When the Ga_Al–Mg_Al pair in α-Al₂O₃ (charge +1, spin 1, about C1 symmetry, nucleus: O with 4 Al at 1.87 to 2.01 Å, 2.5 Å from the atom with the most spin) is calculated with HSE, the p-orbital spin population in the atom's PAW sphere is 0.107 electrons.